r2SCAN+U gives K2CeMnO4 (space group P2/m) a mean atomic volume of 15.5 Å³/atom.
optB86b-vdW predicts that Cd2Cs3F7 (space group No. 139) has a mean atomic volume of 19.9 Å³/atom.